[r2SCAN+SOC] Y3As2Bi [P-3m1, trigonal], neutral Bi_As center, 24-atom cell: electronic DOS in a window of about ±0.4 eV centered on the Fermi energy = 0.174 states/eV per atom
[rev-vdW-DF2] PdYAs [P4/nmm, tetragonal], P_As center, 1 in 8: electronic DOS in a window of about ±0.4 eV centered on the Fermi energy = 0.154 states/eV per atom